First-principles data

compound & symmetry & case & method & remark & result \\
\hline
Hf located at the Σ7 (321)[$\bar{1}$11] symmetrical tilt grain boundary in body-centred cubic Mo & - & one solute per 0.93 nm² of boundary area & r2SCAN & only its sign was checked against measurements & solute-induced change in the work of separation per solute atom in the Rice-Wang model, lowest-energy site on either fracture surface (negative = embrittling) 0.13 eV; change in the Griffith work of interfacial separation due to the solute (most stable site on either fracture surface) 0.02 J/m² \\
AlN (aluminum nitride) & - & pair made of a Li substitutional on Al and a Hf substitutional on Al, charge 0, spin 1/2, about C1 symmetry, nucleus: N with 4 Al at 1.88 to 1.90 Å, 2.89 Å from the atom with the most spin & HSE06 & - & ¹⁴N A-tensor eigenvalue of smallest magnitude 0.88 MHz; intermediate-magnitude principal value of the ¹⁴N hyperfine tensor 0.89 MHz; A(¹⁴N) principal value (largest in magnitude) 9.15 MHz; core contribution to A$_{iso}$(¹⁴N) -2.58 MHz \\
gas-phase ligand exchange Ta((CH3)3CN)(N(CH3)2)3 + SiH(CH3)3 → TaH((CH3)3CN)(N(CH3)2)2 + Si(CH3)3(N(CH3)2) & - & - & ωB97X-D3(BJ) & - & entropy of activation at 298 K and 1 bar (singlet pathway, from separated reactants) -214.7 J/(mol K); ΔZPVE from the separated reactants to the singlet TS 10.5 kJ mol⁻¹ \\
BiSbTe$_{3}$ & P2/m & Pd substitutional on Sb, alloy with ordered site occupancies & r²SCAN+rVV10 with HSE06 band edges & an unsure finite-size correction; spin-orbit coupling matters here, and is left out; less sure for a partly filled d or f shell; may be too deep; only probably shallow; this method missed its lab check & (0/−) acceptor level above the valence band 0.03 eV; (0/−) acceptor level below the conduction band 0.58 eV \\
GaN (gallium nitride) & - & pair made of a H interstitial defect and a F substitutional on N, μ$_{tot}$(q = +3) = 0 μB, μ$_{tot}$(q = +2) = 1 μB & HISS & one charge is never the lowest (negative U); the pair isn't bound at some charges; such values missed their lab check & optical ionization energy (vertical) for electron detrapping from charge +2 2.36 eV; E$_{em}$^vert (h⁺ capture, initial q = +2) 1.70 eV \\
zinc-blende SiGe & F$\bar{4}$3m & Mn substitutional on Si, an ordered alloy, charge -2, spin 5/2, about Td symmetry, nucleus: Mn with 4 Ge at 2.46 Å, part of the defect and with the most spin & HSE06 & not checked against measurements & manganese-55 quadrupolar coupling constant 0.00 MHz \\
amorphous Ga-Zn mixed oxide with a molar Ga-to-Zn ratio of 1:5 & - & O atom (bonded to 4 Zn; 2.10 Å from the defect) at interstitial H (charge -1; as a hydroxyl; nearest metals Zn at 2.4 Å, Zn at 2.5 Å, Zn at 2.6 Å, Zn at 2.6 Å and Zn at 2.8 Å) & LAK on r²SCAN geometries & such values missed their lab check; a learned potential made the glass; it may ionize in a larger cell; metals trap two of the electrons, and in HSE06 such forms are almost never as stable as charge +1; includes a lasting rearrangement of the glass & ¹⁷O NMR quadrupolar coupling parameter C_Q -1.23 MHz \\
diffusion of the pair of substitutional As and a vacancy on Si sites along the Σ9 (221)[1-10] symmetric tilt grain boundary in diamond-cubic Si & - & q = 0 & HSE06 & not checked against measurements & migration energy along [11$\bar{4}$] 1.57 eV \\
AbC CaB-stacked SnSSe on PtSe$_{2}$, with SnSSe ordered Se-Sn-S from the bottom & - & site letters run upward, cations lowercase and anions uppercase, layers constrained to equal in-plane lattice constants & rev-vdW-DF2 & not checked against measurements & electrostatic potential offset between vacuum plateaus (top minus bottom) -266.6 mV \\
Si$_{3}$H$_{8}$ on amidinate-precovered (1.3 iPr-amd nm⁻²) Si-terminated CoSi$_{2}$(111) & - & 1.49 nm² cell, iPr-amd: N,N'-diisopropylacetamidinate & rev-vdW-DF2 & - & r$_{max}$(Si–H), adsorbate-internal bonds 1.50 Å; Si–Si bond distance in the adsorbate 2.35 Å \\
gaseous IrBr4 & - & name: iridium tetrabromide & G0W0@ωB97X-D3(BJ)//ωB97X-D3(BJ) & not checked against measurements; a ground state's spin is unsure & ionization energy of occupied level 7, counted from the highest, degenerate levels grouped 12.3 eV; ionization energy of occupied level 8, counted from the highest, degenerate levels grouped 12.8 eV; ionization energy of occupied level 9, counted from the highest, degenerate levels grouped 12.9 eV; ionization energy of occupied level 10, counted from the highest, degenerate levels grouped 13.2 eV; ionization energy of occupied level 11, counted from the highest, degenerate levels grouped 13.6 eV; ionization energy of occupied level 12, counted from the highest, degenerate levels grouped 13.7 eV \\
amorphous oxide with a metal composition of In:Ga:Zn = 5:1:6 & - & O atom (bonded to 2 In and 2 Zn; 2.97 Å from the defect) at an O vacancy holding one H (charge -1; as H on metal; the missing O was bonded to 1 In and 2 Zn; nearest metals Zn at 1.9 Å, Zn at 2.0 Å, In at 2.4 Å, In at 2.7 Å and Zn at 2.8 Å) & r2SCAN & not checked against measurements; a learned potential made the glass; metals trap two of the electrons, and in HSE06 such forms are almost never as stable as charge +1; without the cell's charged background, about 0.2 eV higher per unit of positive charge; with the core hole its sign may differ & O 1s XPS binding energy shift (initial-state approximation) referenced to the mean of all O sites in the defect-free film 0.10 eV; initial-state contribution to the O 1s binding energy shift, referenced to the same atom with no defect present 0.05 eV \\